Relaxed structures from a DFT study of interstitial O at the C core of the basal 30° Shockley partial in SiC (P63mc)

They can include metastable forms and reference structures, such as a clean host or a free molecule. Learned potentials proposed many of the starting structures, and made any amorphous part.

The defect in the dipole's cell (C448OSi448, charge -2), relaxed in r2SCAN:
897
Lattice="19.1785 -20.1684 -0.681 18.2296 20.1684 0.7312 0 0 12.3107" pbc="T T T"
Si 11.868 0.242 0.043
Si 20.817 -2.199 0.128
C 15.419 -0.329 0.065
C 17.266 -17.957 0.193
Si 20.835 -17.333 0.198
C 20.898 -5.353 0.239
Si 19.104 -4.727 0.225
C 19.056 -2.834 0.152
C 24.433 -2.8 0.183
Si 15.492 -2.215 0.181
Si 26.208 -2.137 0.195
C 15.55 -15.435 0.286
C 20.884 -15.441 0.251
Si 19.113 -14.809 0.261
C 19.139 -12.913 0.291
C 24.498 -12.923 0.316
Si 15.584 -12.287 0.325
Si 20.925 -12.29 0.292
C 15.592 -10.404 0.324
C 20.932 -10.398 0.302
Si 17.369 -9.771 0.301
Si 22.714 -9.763 0.324
C 17.363 -7.88 0.282
C 22.706 -7.86 0.317
Si 15.582 -7.258 0.296
Si 20.918 -7.244 0.282
C 15.565 -5.377 0.266
Si 13.782 -4.749 0.305
Si 24.473 -4.696 0.277
C 13.749 -2.865 0.261
Si 10.265 -2.275 0.327
C 13.804 -12.904 0.364
C 10.257 -10.391 0.428
C 26.287 -10.401 0.385
Si 12.036 -9.77 0.375
C 12.034 -7.893 0.354
Si 10.254 -7.275 0.419
Si 26.285 -7.213 0.392
C 10.254 -5.409 0.424
C 26.281 -5.299 0.358
Si 28.071 -9.77 0.452
C 28.066 -7.855 0.477
Si 8.487 -4.763 0.504
Si 29.895 -4.7 0.544
C 31.673 -5.351 0.598
C 8.497 -2.892 0.554
C 29.939 -2.801 0.604
C 3.216 -2.844 0.672
Si 5.001 -2.215 0.659
Si 31.753 -2.192 0.691
C 5.058 -0.326 0.758
C 31.878 -0.297 0.838
Si 8.911 0.241 0.796
Si 3.324 0.312 0.781
Si 35.42 0.321 0.84
Si 30.141 0.344 0.911
C 3.419 2.205 0.877
Si 7.056 2.779 0.939
C 8.831 2.162 0.995
C 30.201 2.242 1.025
Si 33.738 2.845 0.962
C 7.082 4.691 1.001
Si 5.305 5.337 0.968
Si 7.111 7.858 1.042
Si 28.479 2.972 1.142
Si 10.695 5.293 1.126
Si 32.016 5.375 1.069
C 10.69 7.216 1.125
C 28.49 4.827 1.163
Si 26.709 5.422 1.24
C 26.708 7.297 1.232
Si 12.471 7.849 1.206
Si 28.487 7.907 1.172
C 12.465 9.754 1.216
Si 24.927 10.403 1.229
C 24.928 12.281 1.226
Si 12.472 12.921 1.249
C 24.999 2.253 1.314
C 12.498 4.687 1.256
C 23.182 4.753 1.321
Si 16.073 5.345 1.326
Si 21.402 5.373 1.341
C 16.052 7.246 1.283
C 21.384 7.265 1.309
Si 17.826 7.874 1.304
Si 23.153 7.898 1.284
C 17.818 9.765 1.293
C 23.149 9.776 1.267
Si 14.248 10.387 1.262
Si 19.596 10.399 1.293
C 14.253 12.291 1.283
C 19.603 12.292 1.302
Si 17.828 12.915 1.31
Si 23.16 12.913 1.273
C 17.852 14.805 1.342
C 23.173 14.791 1.305
Si 16.082 15.438 1.341
Si 21.413 15.434 1.342
Si 25.073 0.353 1.435
C 14.349 2.191 1.414
C 19.71 2.216 1.424
Si 12.515 2.776 1.356
Si 17.916 2.835 1.423
Si 23.223 2.865 1.37
C 17.866 4.726 1.356
C 16.13 17.334 1.403
Si 17.922 17.964 1.421
C 23.345 -0.297 1.524
Si 19.807 0.32 1.53
C 17.997 19.859 1.499
C 12.738 -0.35 1.645
C 18.065 -0.321 1.568
Si 14.466 0.291 1.581
C 19.926 -17.958 1.723
Si 18.166 -17.329 1.741
C 16.398 -2.846 1.723
C 21.732 -2.822 1.691
Si 18.148 -2.208 1.679
Si 23.5 -2.181 1.686
C 18.212 -15.439 1.795
Si 16.445 -14.805 1.824
Si 21.792 -14.815 1.8
C 21.816 -12.914 1.83
Si 18.251 -12.289 1.834
C 18.259 -10.402 1.839
Si 20.038 -9.767 1.838
C 14.695 -7.881 1.844
C 20.031 -7.872 1.823
Si 18.247 -7.251 1.814
C 18.227 -5.365 1.776
C 23.583 -5.334 1.818
Si 16.44 -4.736 1.787
Si 21.782 -4.717 1.772
C 27.207 -2.721 1.815
Si 12.839 -2.207 1.797
C 16.469 -12.913 1.854
Si 12.923 -12.273 1.913
Si 23.606 -12.295 1.852
C 12.927 -10.398 1.905
C 23.609 -10.395 1.869
Si 14.702 -9.768 1.865
Si 25.394 -9.761 1.914
C 25.388 -7.847 1.92
Si 12.913 -7.258 1.88
Si 23.598 -7.231 1.86
C 12.898 -5.379 1.862
Si 11.12 -4.733 1.944
Si 27.191 -4.655 1.903
O 10.224 0.104 1.945
Si 9.364 -9.769 1.975
C 9.362 -7.898 1.962
Si 7.59 -7.267 2.023
Si 28.966 -7.226 2.034
C 7.598 -5.398 2.048
C 11.078 -2.817 1.954
C 28.976 -5.318 2.051
Si 5.84 -4.743 2.11
Si 7.655 -2.229 2.133
Si 29.051 -2.16 2.144
Si 32.581 -4.723 2.161
C 5.867 -2.86 2.173
C 32.631 -2.825 2.229
Si 2.349 -2.206 2.222
C 7.734 -0.362 2.249
Si 34.431 -2.201 2.269
C 2.412 -0.312 2.3
Si 0.665 0.319 2.321
Si 6.005 0.284 2.296
Si 27.635 0.55 2.347
C 34.518 -0.306 2.368
Si 32.761 0.329 2.403
C 6.111 2.181 2.448
Si 4.344 2.82 2.434
C 29.273 -0.293 2.455
C 32.843 2.219 2.497
C 4.388 4.718 2.491
Si 9.778 2.73 2.608
Si 31.091 2.862 2.566
C 9.786 4.663 2.633
C 31.124 4.75 2.614
Si 8 5.309 2.562
C 8.004 7.228 2.587
C 27.62 2.369 2.705
Si 29.369 5.42 2.694
C 29.376 7.295 2.703
Si 9.792 7.846 2.655
C 9.786 9.757 2.68
Si 11.569 10.39 2.746
Si 25.851 2.919 2.824
C 25.827 4.791 2.797
Si 13.389 5.322 2.8
Si 24.053 5.398 2.844
C 13.375 7.232 2.76
C 18.721 7.255 2.849
C 24.043 7.282 2.821
Si 15.152 7.862 2.81
Si 20.492 7.884 2.846
Si 25.817 7.906 2.777
C 15.144 9.759 2.807
C 20.486 9.77 2.83
C 25.815 9.777 2.759
Si 16.925 10.393 2.829
Si 22.262 10.405 2.811
C 11.569 12.301 2.773
C 16.932 12.291 2.844
C 22.267 12.291 2.814
Si 15.153 12.914 2.832
Si 20.496 12.917 2.842
C 11.607 2.176 2.896
C 22.358 2.23 2.928
Si 15.233 2.816 2.944
Si 20.576 2.847 2.949
C 15.191 4.713 2.865
C 20.528 4.736 2.891
Si 18.743 5.359 2.888
C 15.177 14.808 2.864
C 20.516 14.801 2.874
Si 18.75 15.437 2.891
C 18.792 17.33 2.95
C 26.055 -0.247 2.989
Si 22.446 0.335 3.043
C 17.042 2.206 2.971
C 15.415 -0.334 3.121
C 20.703 -0.311 3.089
Si 11.53 0.244 3.088
Si 17.147 0.309 3.084
C 19.053 -2.834 3.233
Si 15.488 -2.218 3.249
Si 20.814 -2.198 3.209
C 17.266 -17.956 3.271
Si 20.835 -17.332 3.275
C 20.883 -15.44 3.329
Si 19.112 -14.809 3.338
C 15.566 -5.377 3.341
C 20.897 -5.354 3.318
Si 19.104 -4.727 3.304
C 13.749 -2.869 3.323
C 24.45 -2.787 3.259
Si 26.236 -2.118 3.279
C 15.55 -15.434 3.363
C 13.805 -12.904 3.441
C 19.139 -12.913 3.369
C 24.497 -12.922 3.393
Si 15.584 -12.287 3.4
Si 20.925 -12.29 3.369
C 15.592 -10.404 3.398
C 20.931 -10.398 3.38
Si 17.369 -9.771 3.378
Si 22.714 -9.764 3.402
C 12.033 -7.893 3.43
C 17.363 -7.88 3.358
C 22.706 -7.862 3.395
Si 15.582 -7.257 3.373
Si 20.918 -7.244 3.36
C 26.283 -5.299 3.434
Si 13.782 -4.749 3.378
Si 24.479 -4.69 3.354
C 10.256 -10.39 3.505
C 26.287 -10.402 3.463
Si 12.036 -9.77 3.45
Si 28.071 -9.77 3.529
Si 10.253 -7.277 3.483
Si 26.285 -7.213 3.469
C 10.249 -5.413 3.489
C 28.067 -7.855 3.555
Si 8.478 -4.777 3.586
Si 29.894 -4.701 3.626
Si 10.221 -2.278 3.618
C 31.672 -5.351 3.676
C 8.468 -2.914 3.653
C 3.215 -2.844 3.745
C 29.935 -2.803 3.694
Si 4.999 -2.214 3.729
Si 31.748 -2.188 3.776
C 5.055 -0.323 3.815
Si 8.587 0.245 3.846
Si 3.319 0.313 3.848
C 31.858 -0.293 3.934
Si 35.421 0.321 3.918
Si 30.102 0.352 4.006
C 3.419 2.206 3.953
Si 7.037 2.795 4.022
Si 33.738 2.846 4.039
Si 5.3 5.34 4.045
C 8.807 2.14 4.082
C 30.204 2.24 4.109
C 7.077 4.697 4.079
Si 32.017 5.376 4.147
Si 7.111 7.858 4.12
Si 28.474 2.929 4.228
C 28.485 4.803 4.244
Si 10.699 5.292 4.197
C 10.691 7.215 4.203
C 10.171 -0.513 4.319
C 12.504 4.69 4.332
Si 26.711 5.417 4.318
C 26.709 7.295 4.309
Si 12.472 7.848 4.284
Si 28.486 7.909 4.25
C 12.465 9.754 4.294
C 23.15 9.777 4.344
Si 14.248 10.388 4.34
Si 24.927 10.404 4.305
C 24.929 12.282 4.301
Si 12.472 12.921 4.327
Si 23.16 12.913 4.348
C 24.999 2.262 4.388
Si 12.528 2.777 4.408
Si 23.224 2.866 4.445
C 17.865 4.725 4.434
C 23.182 4.754 4.398
Si 16.071 5.343 4.403
Si 21.403 5.373 4.418
C 16.052 7.245 4.361
C 21.384 7.265 4.386
Si 17.825 7.874 4.381
Si 23.153 7.899 4.361
C 17.818 9.765 4.371
Si 19.596 10.399 4.371
C 14.253 12.291 4.361
C 19.603 12.292 4.38
Si 17.828 12.915 4.388
C 17.852 14.804 4.421
C 23.173 14.792 4.379
Si 16.082 15.438 4.419
Si 21.412 15.434 4.417
Si 25.113 0.37 4.496
C 14.356 2.188 4.486
C 19.707 2.215 4.503
Si 17.912 2.832 4.501
C 16.13 17.333 4.48
Si 17.922 17.964 4.499
C 18.048 -0.32 4.648
C 23.366 -0.289 4.584
Si 14.486 0.283 4.63
Si 19.797 0.319 4.61
C 17.998 19.859 4.579
C 12.806 -0.376 4.689
C 19.928 -17.959 4.801
Si 18.166 -17.329 4.819
Si 21.784 -4.716 4.849
C 16.388 -2.844 4.802
C 21.737 -2.82 4.766
Si 18.141 -2.208 4.757
Si 23.506 -2.174 4.759
C 18.212 -15.439 4.873
Si 16.445 -14.805 4.902
Si 21.789 -14.812 4.878
C 16.469 -12.912 4.932
C 21.815 -12.913 4.907
Si 18.251 -12.289 4.912
Si 23.606 -12.296 4.93
C 18.259 -10.402 4.917
C 23.609 -10.396 4.948
Si 14.706 -9.775 4.943
Si 20.038 -9.768 4.916
C 14.706 -7.895 4.921
C 20.03 -7.872 4.901
Si 18.245 -7.251 4.891
Si 23.598 -7.231 4.936
C 12.928 -5.421 4.938
C 18.224 -5.365 4.854
C 23.584 -5.334 4.892
Si 16.435 -4.735 4.865
C 27.198 -2.731 4.896
Si 12.864 -2.236 4.863
Si 12.923 -12.272 4.99
C 12.928 -10.397 4.982
Si 25.394 -9.761 4.992
C 9.365 -7.891 5.039
C 25.388 -7.847 4.998
Si 12.929 -7.281 4.957
Si 11.152 -4.829 5.016
Si 27.189 -4.659 4.982
C 11.164 -3.01 5.027
Si 9.365 -9.767 5.052
Si 7.589 -7.271 5.102
Si 28.965 -7.227 5.112
C 7.59 -5.405 5.128
C 28.973 -5.321 5.13
Si 5.832 -4.749 5.188
Si 32.583 -4.724 5.238
Si 7.606 -2.236 5.21
Si 29.022 -2.148 5.223
C 5.841 -2.867 5.252
C 32.636 -2.828 5.305
Si 2.354 -2.207 5.301
Si 34.433 -2.201 5.345
C 7.599 -0.35 5.335
C 2.424 -0.312 5.382
C 34.524 -0.306 5.443
Si 0.67 0.318 5.4
Si 5.922 0.303 5.386
C 29.161 -0.262 5.516
Si 32.773 0.331 5.473
C 6.094 2.192 5.531
Si 4.333 2.83 5.514
C 32.846 2.221 5.574
Si 31.095 2.864 5.64
C 4.384 4.723 5.569
Si 8.003 5.303 5.637
Si 9.795 2.723 5.679
C 9.795 4.65 5.704
C 31.125 4.751 5.691
C 8.007 7.222 5.664
Si 9.793 7.845 5.732
C 27.591 2.373 5.778
Si 29.371 5.422 5.763
C 13.375 7.23 5.84
C 29.377 7.296 5.777
C 9.786 9.756 5.758
C 25.816 9.779 5.836
Si 11.569 10.39 5.824
C 11.634 2.148 5.946
Si 25.837 2.929 5.898
C 15.189 4.71 5.944
C 25.821 4.798 5.877
Si 13.388 5.319 5.876
Si 24.05 5.402 5.921
C 18.722 7.255 5.926
C 24.042 7.285 5.898
Si 15.151 7.862 5.888
Si 20.493 7.885 5.923
Si 25.817 7.907 5.854
C 15.144 9.758 5.885
C 20.486 9.77 5.908
Si 16.924 10.393 5.907
Si 22.263 10.405 5.888
C 11.569 12.3 5.851
C 16.932 12.29 5.922
C 22.268 12.292 5.892
Si 15.153 12.913 5.91
Si 20.497 12.917 5.92
C 15.178 14.806 5.942
C 10.228 -0.535 5.964
C 25.949 -0.284 6.045
C 22.362 2.23 6.005
Si 15.228 2.812 6.019
Si 20.578 2.846 6.026
C 20.529 4.736 5.968
Si 18.744 5.359 5.964
C 20.517 14.802 5.952
Si 18.751 15.437 5.969
C 18.794 17.331 6.028
Si 22.458 0.335 6.11
Si 27.59 0.554 6.141
C 17.037 2.205 6.051
C 15.391 -0.331 6.219
C 20.712 -0.311 6.16
Si 11.867 0.247 6.156
Si 17.135 0.308 6.172
C 17.266 -17.957 6.349
C 19.056 -2.834 6.307
C 24.433 -2.8 6.338
Si 15.484 -2.216 6.335
Si 20.817 -2.199 6.284
Si 20.834 -17.333 6.355
C 15.55 -15.435 6.441
C 20.884 -15.441 6.407
Si 19.113 -14.809 6.417
C 19.139 -12.913 6.446
Si 20.925 -12.29 6.448
C 17.363 -7.88 6.437
Si 20.918 -7.244 6.437
C 15.564 -5.378 6.421
C 20.898 -5.354 6.395
Si 19.105 -4.728 6.38
Si 24.473 -4.696 6.432
C 13.743 -2.868 6.417
Si 26.208 -2.137 6.351
C 13.804 -12.904 6.519
C 24.5 -12.926 6.471
Si 15.584 -12.287 6.48
C 15.592 -10.405 6.479
C 20.931 -10.398 6.458
C 26.287 -10.403 6.541
Si 12.036 -9.772 6.53
Si 17.368 -9.771 6.456
Si 22.714 -9.763 6.479
C 12.033 -7.895 6.509
C 22.706 -7.861 6.472
Si 15.581 -7.258 6.45
Si 26.285 -7.213 6.548
C 26.281 -5.299 6.513
Si 13.78 -4.751 6.459
Si 10.253 -2.327 6.511
C 10.257 -10.392 6.582
Si 28.071 -9.771 6.607
C 28.066 -7.855 6.633
Si 10.252 -7.283 6.571
C 10.249 -5.42 6.576
Si 8.479 -4.781 6.656
Si 29.895 -4.7 6.699
C 8.483 -2.911 6.703
C 31.673 -5.351 6.753
C 3.216 -2.844 6.828
C 29.939 -2.801 6.759
Si 5 -2.216 6.815
Si 31.753 -2.192 6.846
Si 8.658 0.235 6.783
C 5.059 -0.325 6.922
Si 3.321 0.312 6.944
C 31.878 -0.297 6.993
Si 35.419 0.321 6.997
C 3.419 2.204 7.034
Si 30.141 0.344 7.066
Si 7.051 2.78 7.098
Si 33.738 2.845 7.118
Si 5.305 5.334 7.123
C 8.844 2.113 7.15
C 30.201 2.242 7.181
C 7.088 4.685 7.155
Si 32.016 5.375 7.225
Si 7.113 7.856 7.198
Si 28.479 2.972 7.297
C 28.49 4.827 7.318
Si 10.695 5.287 7.277
C 10.689 7.21 7.28
Si 28.487 7.907 7.327
C 12.497 4.68 7.41
Si 26.709 5.422 7.395
C 16.053 7.245 7.438
C 26.708 7.297 7.387
Si 12.471 7.847 7.361
Si 23.153 7.898 7.44
C 12.464 9.753 7.372
C 17.818 9.765 7.448
C 23.149 9.776 7.422
Si 14.248 10.387 7.417
Si 19.596 10.399 7.449
Si 24.927 10.402 7.384
C 14.253 12.29 7.438
C 24.928 12.28 7.38
Si 12.472 12.921 7.404
Si 23.16 12.913 7.428
C 24.999 2.253 7.469
Si 12.516 2.772 7.497
Si 23.223 2.865 7.525
C 17.866 4.725 7.51
C 23.183 4.753 7.476
Si 16.073 5.344 7.478
Si 21.403 5.373 7.496
C 21.384 7.265 7.464
Si 17.826 7.874 7.459
C 19.603 12.292 7.458
Si 17.828 12.915 7.466
C 17.852 14.805 7.498
C 23.174 14.792 7.461
Si 16.082 15.438 7.497
Si 21.412 15.434 7.497
Si 25.074 0.353 7.59
C 14.342 2.186 7.569
C 19.709 2.216 7.579
Si 17.915 2.834 7.576
C 16.13 17.334 7.558
Si 17.922 17.964 7.577
C 18.063 -0.322 7.718
C 23.345 -0.297 7.678
Si 14.45 0.29 7.735
Si 19.806 0.32 7.683
C 17.996 19.859 7.658
C 21.733 -2.823 7.846
Si 18.148 -2.209 7.832
Si 23.501 -2.181 7.841
C 12.675 -0.357 7.821
C 19.927 -17.959 7.879
Si 18.166 -17.329 7.897
C 18.227 -5.365 7.931
Si 16.439 -4.737 7.941
Si 21.782 -4.718 7.927
C 16.397 -2.847 7.876
Si 12.831 -2.235 7.948
C 18.213 -15.439 7.95
Si 16.446 -14.805 7.98
Si 21.794 -14.817 7.955
C 16.47 -12.913 8.01
C 21.817 -12.916 7.985
Si 18.251 -12.29 7.99
Si 23.607 -12.297 8.008
C 18.259 -10.402 7.994
C 23.609 -10.396 8.025
Si 14.702 -9.77 8.021
Si 20.038 -9.768 7.993
C 14.696 -7.884 7.999
C 20.031 -7.872 7.978
Si 12.914 -7.265 8.036
Si 18.247 -7.251 7.969
Si 23.598 -7.231 8.016
C 12.899 -5.388 8.017
C 23.583 -5.334 7.973
C 27.207 -2.721 7.971
Si 12.923 -12.274 8.069
C 12.928 -10.399 8.06
Si 9.364 -9.772 8.13
Si 25.394 -9.762 8.07
C 9.362 -7.902 8.117
C 25.388 -7.848 8.075
Si 11.118 -4.764 8.098
Si 27.191 -4.655 8.059
C 11.079 -2.86 8.105
Si 7.59 -7.272 8.18
Si 28.965 -7.226 8.19
C 7.597 -5.403 8.206
C 28.976 -5.318 8.207
Si 5.841 -4.745 8.267
Si 32.581 -4.723 8.316
C 5.872 -2.857 8.329
Si 7.666 -2.253 8.288
Si 29.051 -2.16 8.299
C 32.63 -2.825 8.384
Si 2.35 -2.206 8.379
Si 34.431 -2.201 8.424
C 7.808 -0.366 8.382
C 2.415 -0.313 8.461
C 34.517 -0.306 8.524
Si 0.667 0.318 8.479
Si 6.025 0.283 8.453
Si 27.635 0.55 8.502
C 29.273 -0.293 8.61
Si 32.761 0.329 8.559
C 6.122 2.175 8.607
Si 4.347 2.816 8.591
C 4.392 4.713 8.646
C 32.843 2.219 8.652
Si 31.091 2.862 8.722
Si 8.003 5.302 8.719
C 8.007 7.221 8.742
Si 9.78 2.713 8.778
C 9.791 4.643 8.783
C 31.123 4.75 8.77
Si 29.369 5.42 8.849
Si 9.793 7.844 8.809
C 9.786 9.755 8.835
C 27.62 2.369 8.86
C 13.375 7.229 8.915
C 29.376 7.295 8.858
Si 25.817 7.906 8.933
C 25.815 9.777 8.915
Si 11.569 10.389 8.901
C 11.569 12.3 8.928
C 11.611 2.131 9.043
Si 25.851 2.919 8.979
C 15.192 4.712 9.018
C 20.528 4.736 9.046
C 25.827 4.791 8.952
Si 13.39 5.32 8.952
Si 18.743 5.359 9.042
Si 24.053 5.398 8.999
C 18.721 7.255 9.004
C 24.043 7.282 8.976
Si 15.152 7.861 8.965
Si 20.492 7.884 9.001
C 15.144 9.758 8.962
C 20.486 9.77 8.986
Si 16.924 10.393 8.985
Si 22.262 10.405 8.966
C 16.931 12.291 8.999
C 22.268 12.291 8.97
Si 15.153 12.914 8.987
Si 20.497 12.917 8.998
C 15.177 14.807 9.019
C 20.517 14.802 9.03
Si 18.751 15.437 9.047
C 26.055 -0.247 9.144
C 17.042 2.206 9.124
C 22.359 2.23 9.083
Si 15.235 2.818 9.098
Si 20.576 2.847 9.104
C 18.793 17.33 9.106
C 20.704 -0.311 9.241
Si 17.152 0.309 9.232
Si 22.447 0.335 9.197
C 15.415 -0.335 9.27
C 17.266 -17.957 9.426
Si 20.838 -17.335 9.43
C 19.054 -2.834 9.386
C 24.45 -2.787 9.414
Si 15.492 -2.22 9.402
Si 20.814 -2.199 9.363
Si 26.236 -2.118 9.434
Si 11.801 0.24 9.417
C 15.551 -15.434 9.518
C 20.885 -15.442 9.484
Si 19.114 -14.81 9.494
C 19.139 -12.914 9.524
C 24.499 -12.924 9.549
Si 20.926 -12.291 9.525
C 20.931 -10.398 9.535
Si 17.369 -9.771 9.533
C 17.363 -7.88 9.513
C 22.706 -7.862 9.55
Si 15.582 -7.259 9.528
Si 20.918 -7.244 9.516
C 15.566 -5.378 9.496
C 20.897 -5.354 9.473
Si 13.783 -4.755 9.533
Si 19.104 -4.728 9.458
Si 24.479 -4.69 9.509
C 13.75 -2.87 9.476
C 13.805 -12.904 9.597
Si 15.584 -12.287 9.556
C 15.592 -10.405 9.554
C 26.287 -10.403 9.618
Si 12.036 -9.773 9.606
Si 22.714 -9.764 9.557
C 12.034 -7.896 9.587
Si 10.252 -7.284 9.641
Si 26.285 -7.213 9.624
C 10.248 -5.423 9.647
C 26.283 -5.299 9.589
C 10.256 -10.39 9.661
Si 28.071 -9.771 9.684
C 28.067 -7.855 9.71
Si 8.478 -4.785 9.746
Si 10.237 -2.328 9.735
C 31.672 -5.351 9.831
Si 29.894 -4.701 9.782
C 8.476 -2.921 9.811
C 29.935 -2.803 9.849
C 3.22 -2.843 9.9
Si 5.008 -2.215 9.89
Si 31.748 -2.188 9.931
C 5.085 -0.324 9.971
Si 8.594 0.246 10.043
Si 3.337 0.31 10.003
C 31.858 -0.293 10.09
Si 35.421 0.321 10.074
C 3.424 2.203 10.109
Si 30.101 0.352 10.161
C 8.816 2.134 10.247
Si 7.043 2.791 10.188
Si 33.738 2.846 10.195
C 7.082 4.693 10.235
Si 5.303 5.337 10.202
C 10.237 -0.528 10.254
C 30.203 2.24 10.265
Si 32.017 5.375 10.302
Si 7.112 7.856 10.276
Si 28.474 2.929 10.384
C 28.485 4.803 10.4
Si 10.698 5.29 10.354
C 10.691 7.213 10.356
Si 12.472 7.848 10.438
Si 28.486 7.909 10.406
C 12.465 9.753 10.449
C 24.999 2.262 10.544
C 12.503 4.685 10.483
Si 26.711 5.416 10.473
C 16.052 7.244 10.515
C 21.384 7.265 10.542
C 26.709 7.294 10.465
Si 17.826 7.874 10.536
Si 23.153 7.898 10.517
C 17.818 9.765 10.526
C 23.15 9.777 10.5
Si 14.248 10.387 10.495
Si 19.596 10.399 10.527
Si 24.927 10.404 10.462
C 14.253 12.29 10.516
C 19.603 12.292 10.535
C 24.93 12.282 10.459
Si 12.472 12.921 10.482
Si 17.828 12.915 10.544
Si 23.161 12.914 10.505
C 23.175 14.793 10.536
C 14.363 2.191 10.642
Si 12.531 2.782 10.581
Si 23.224 2.866 10.6
C 17.865 4.725 10.588
C 23.182 4.754 10.553
Si 16.072 5.344 10.558
Si 21.403 5.373 10.573
C 17.852 14.804 10.576
Si 16.082 15.438 10.574
Si 21.414 15.435 10.573
C 16.131 17.333 10.635
C 23.365 -0.288 10.739
Si 25.113 0.37 10.651
C 19.708 2.216 10.658
Si 17.914 2.833 10.655
Si 17.922 17.964 10.654
C 17.997 19.859 10.735
C 18.053 -0.32 10.799
Si 14.541 0.294 10.801
Si 19.8 0.319 10.762
C 21.736 -2.82 10.921
Si 18.144 -2.208 10.911
Si 23.505 -2.174 10.914
C 12.861 -0.362 10.872
C 19.929 -17.959 10.956
Si 18.167 -17.33 10.974
C 18.213 -15.44 11.028
Si 21.791 -14.814 11.033
Si 18.246 -7.251 11.047
C 18.225 -5.365 11.009
C 23.584 -5.334 11.047
Si 16.436 -4.735 11.02
Si 21.784 -4.716 11.004
C 16.39 -2.844 10.955
Si 12.875 -2.251 11.023
Si 16.445 -14.805 11.058
C 16.469 -12.912 11.088
C 21.815 -12.914 11.063
Si 12.923 -12.272 11.146
Si 18.251 -12.29 11.068
Si 23.606 -12.296 11.086
C 12.928 -10.398 11.139
C 18.259 -10.402 11.072
C 23.609 -10.395 11.102
Si 14.707 -9.775 11.098
Si 20.038 -9.768 11.071
Si 25.394 -9.761 11.147
C 14.707 -7.895 11.077
C 20.03 -7.872 11.056
Si 12.93 -7.283 11.113
Si 23.598 -7.231 11.091
C 12.931 -5.423 11.094
Si 27.189 -4.659 11.137
C 27.198 -2.731 11.052
Si 9.366 -9.767 11.21
C 9.365 -7.891 11.198
C 25.388 -7.846 11.153
Si 11.156 -4.832 11.172
C 11.174 -3.014 11.166
Si 7.59 -7.269 11.261
Si 28.965 -7.227 11.267
C 7.593 -5.402 11.289
C 28.973 -5.322 11.285
Si 5.835 -4.747 11.346
Si 32.583 -4.724 11.393
C 5.849 -2.868 11.41
Si 7.616 -2.219 11.377
Si 29.022 -2.148 11.378
C 32.635 -2.828 11.46
Si 2.356 -2.207 11.455
Si 34.433 -2.201 11.501
C 7.654 -0.356 11.516
C 2.429 -0.312 11.532
C 34.524 -0.306 11.598
Si 0.674 0.317 11.553
Si 5.975 0.293 11.556
Si 32.773 0.331 11.628
C 29.161 -0.263 11.671
C 6.099 2.188 11.687
C 32.846 2.221 11.729
Si 4.339 2.825 11.67
C 4.386 4.72 11.724
Si 31.095 2.864 11.796
C 31.125 4.751 11.846
Si 8.005 5.304 11.798
C 8.007 7.223 11.82
C 10.278 -0.517 11.892
C 27.591 2.373 11.933
Si 9.793 2.726 11.852
C 9.798 4.656 11.859
Si 29.371 5.422 11.918
C 29.377 7.296 11.933
Si 9.793 7.844 11.887
C 9.787 9.756 11.913
C 25.821 4.798 12.032
Si 13.388 5.32 12.035
C 13.374 7.229 11.993
Si 15.151 7.861 12.043
Si 25.817 7.907 12.009
C 15.143 9.758 12.04
C 25.816 9.779 11.992
Si 11.569 10.389 11.979
Si 22.263 10.405 12.044
C 11.569 12.3 12.006
C 22.268 12.292 12.047
C 11.641 2.15 12.109
Si 25.837 2.929 12.054
C 15.19 4.713 12.099
C 20.529 4.736 12.124
Si 18.743 5.359 12.12
Si 24.05 5.401 12.077
C 18.721 7.255 12.082
C 24.042 7.285 12.054
Si 20.492 7.885 12.079
C 20.486 9.77 12.064
Si 16.924 10.392 12.062
C 16.931 12.29 12.077
Si 15.153 12.913 12.065
Si 20.497 12.917 12.075
C 15.178 14.806 12.097
C 20.517 14.803 12.107
Si 18.752 15.437 12.124
C 25.948 -0.284 12.2
C 17.042 2.207 12.206
C 22.362 2.23 12.16
Si 15.232 2.818 12.182
Si 20.578 2.846 12.182
C 18.795 17.331 12.183
C 20.712 -0.311 12.316
Si 17.152 0.31 12.329
Si 22.458 0.336 12.266
Si 27.59 0.554 12.296
